DFT results

According to r2SCAN+rVV10, β-Si3N4(10-10) with 4.5 NH2 and 4.5 NH per nm², after adsorbing 4.5 HCl per nm² (1.32 nm² cell) (remark: from a provisional projection) has an avg. ICOHP (Si–N back bonds, intact), before modification, surface Si binding 1 added Cl of -8.15 eV and a post-modification mean ICOHP of surviving back bonds to N at surface Si bonded to 1 added Cl of -8.30 eV. According to r2SCAN+rVV10, Cl-covered GaN(10-10) at a coverage of 8.1 Cl atoms/nm², starting from the clean surface (0.99 nm^2 surface supercell) (remark: a rebuilt layer, which a real surface needn't reach; from a provisional projection) has an avg. ICOHP (Ga–N back bonds, intact), before modification, surface Ga binding 1 added Cl of -6.15 eV and a post-modification mean ICOHP of surviving back bonds to N at surface Ga bonded to 1 added Cl of -6.13 eV.